{"formula": "P3 Rh4 Sr1", "sg": "P4/mmm", "case": "v_Sr^{×}, 32-atom cell, from the pure elements", "xc": "HSE06", "remark": "doubtful: it includes the strain energy of another functional's geometry", "defect formation enthalpy ΔHf [eV]": 3.30}
{"formula": "C1 N2 Nb1 Ti2", "sg": "I4/mmm", "case": "C_i^{×}, 30-atom cell, from the pure elements", "xc": "PET-OMAD-S (machine-learned potential)", "defect formation enthalpy ΔHf [eV]": 5.10}
{"formula": "Y3AgIn3Ge2", "sg": "P31m", "case": "neutral In vacancy, 27-atom cell, from the pure elements", "xc": "PET-OMat-S (machine-learned potential)", "defect formation enthalpy ΔHf [eV]": 0.70}
{"formula": "Sn2Si5C", "sg": "Pm", "case": "neutral Sn-on-Si antisite (site 4 of 5), 32-atom cell, from the pure elements", "xc": "r2SCAN", "defect formation enthalpy ΔHf [eV]": -0.75}
{"formula": "Mg6 Pt1 Rh1", "sg": "C2/m", "case": "Mg_Rh^{×}, 32-atom cell, from the pure elements", "xc": "PET-OMat-S (machine-learned potential)", "defect formation enthalpy ΔHf [eV]": 1.08}
{"formula": "Pb3 Se4 Sn1", "sg": "I4/mmm", "case": "H_i^{×}, 32-atom cell, from the pure elements", "xc": "PBEsol", "remark": "doubtful: it includes the strain energy of another functional's geometry", "defect formation enthalpy ΔHf [eV]": 1.03}
{"formula": "Ge2 O8 Ti1 Zr1", "sg": "Cm", "case": "v_O^{×} (site 2 of 8), 36-atom cell, from the pure elements", "xc": "MACE-MPA-0 (machine-learned potential)", "defect formation enthalpy ΔHf [eV]": 2.72}
{"formula": "Pd1 Sc1 Y1", "sg": "P31m", "case": "Sc_Y^{×}, 27-atom cell, from the pure elements", "xc": "r²SCAN+D3(BJ)-ATM", "defect formation enthalpy ΔHf [eV]": 0.16}
{"formula": "C5 Si3 Ta1 Ti1", "sg": "P3m1", "case": "v_Ti^{×}, 40-atom cell, from the pure elements", "xc": "r2SCAN", "defect formation enthalpy ΔHf [eV]": 6.05}
{"formula": "Ac1 I1 Pt1", "case": "v_Ac^{×} in a sheet, 24-atom cell, from the pure elements", "xc": "r²SCAN+rVV10", "defect formation enthalpy ΔHf [eV]": 4.44}
{"formula": "In3 Mo1 Pt12", "sg": "P4/mmm", "case": "v_Pt^{×} (site 2 of 5), 32-atom cell, from the pure elements", "xc": "PBEsol", "defect formation enthalpy ΔHf [eV]": 1.46}
{"formula": "Mg3LaAl8", "sg": "P3", "case": "neutral Mg-on-Al antisite (site 1 of 4), 36-atom cell, from the pure elements", "xc": "r2SCAN", "defect formation enthalpy ΔHf [eV]": 0.26}